Calculated properties

According to r2SCAN, RbSrCd4 (Pmma) has a net magnetic moment μ of 0.0 Bohr magnetons per atom. At the r2SCAN level, Ni2SnP (Pnma) shows an E_f of -0.4 eV atom⁻¹. According to r2SCAN+rVV10, Co5Se4I2 (P-3m1) has a net magnetic moment μ of 0.0 Bohr magnetons per atom. At the r2SCAN+rVV10 level, K3Li2Be6F17 (R3) shows a theoretical density of 2.56 g/cc, an energy above the convex hull of competing phases of 21 meV atom⁻¹ and a crystal binding energy relative to isolated atoms of 4.99 eV atom⁻¹. At the r2SCAN linear response, Monte Carlo level, MnCuP (P4/nmm) shows a Néel temperature from linear-response theory of 937 K. At the r2SCAN level, KBa2CuO4 (I4/mmm) shows an E_f of -2.0 eV atom⁻¹. According to r2SCAN+rVV10, Tl2YAgTe3 (P2_1/m) has a mean atomic volume of 32 Å3/atom. At the r2SCAN+D4 level, As2Te6Cl4 (C2) shows a mean atomic volume of 35 Å3/atom.